Simulation summary

## ZrF₄ in I4₁/amd, Hf replacing Zr, 1 in 8
PBEsol results
ΔE_sub: -0.09 eV

## stannite Cu₂CdGeSe₄, Al replacing Ge, 1 in 4
r2SCAN+rVV10 results
remark: doubtful: it includes the strain energy of another functional's geometry
ΔE_sub: -1.57 eV

## 3C-Ag, Pb on a lattice site, 1 in 27
HSE06 results
remark: doubtful
ΔE_sub: 0.08 eV

## Ba₂V₃O₉ in P2₁, W replacing vanadium (site 2 of 3), 1 in 6
r2SCAN+D3(BJ)-ATM results
ΔE_sub: 1.21 eV

## MgY₃Ag₄ in P4/mmm, Sc replacing Y (site 3 of 3), 1 in 12
r²SCAN results
ΔE_sub: 0.26 eV

## La₃NbO₇ in C222₁, Sn replacing Nb, 1 in 4
PBEsol results
remark: doubtful
ΔE_sub: 5.77 eV

## Sr₂CaAg₂Al₇ in C2/m, Cd replacing Al (6-fold site), 1 in 21
mBEEF results
remark: doubtful: it includes the strain energy of another functional's geometry
ΔE_sub: 0.11 eV

## Mg2C3 in Pnnm, Ni substituting for C (2-fold site), 1 in 24
PET-OMat-S (machine-learned potential) results
ΔE_sub: 3.54 eV

## Al₂AsSb in Cm, Bi replacing Sb (site 1 of 3), 1 in 8
PBEsol results
ΔE_sub: 0.44 eV

## Zn₃SbI₃ in Pm, As replacing Sb, 1 in 4
vdW-DF-cx results
remark: doubtful: it includes the strain energy of another functional's geometry
ΔE_sub: -0.63 eV

## Ni3CuS8 in R-3, Zn substituting for Ni, 1 in 6
MACE-MPA-0 (machine-learned potential) results
ΔE_sub: -0.18 eV

## tetragonal SrCuO₂, Ca replacing Sr, 1 in 8
r2SCAN+SOC results
ΔE_sub: -0.16 eV